compound	system	theory	remark	p-projected spin magnetization within the atom's PAW sphere [electrons]
α-quartz silica	Cu–Al complex (Cu_i–Al_Si), charge -1, spin 1/2, about C2 symmetry, nucleus: O with 2 Si at 1.60 to 1.72 Å, 2.54 Å from the atom with the most spin, mean of 2 alike	HSE06	this charge is never the stable one	0.113
monoclinic hafnia	vacancy–Y complex (Vac_O–Y_Hf), charge 0, spin 1/2, on the O site with 3 Hf at a mean 2.08 Å, about C1 symmetry, nucleus: O with 3 Hf at 2.04 to 2.18 Å, 3.73 Å from the atom with the most spin	HSE06	-	0.006